First-principles data

| Formula | System | Method | Remark | Forward barrier height [eV] | ETS − EFS [eV] | ΔE = E_final − E_initial [eV] |
|---|---|---|---|---|---|---|
| a regular Si-N bond near the interface of nitrided SiO2 on Si(110) | 0.2 Å into the amorphous SiO2 from interface 1, total charge 0, reaction: Si-N + H2 → Si-H + H-N | r2SCAN+rVV10 | one path at one site in one model; may include a change elsewhere in the stack; not checked against measurements | 1.03 | 1.81 | -0.78 |